formula, symmetry, functional, atomic volume [Å³ per atom]
As2STe2, "P21/c, no. 14", r2SCAN+rVV10, 28.2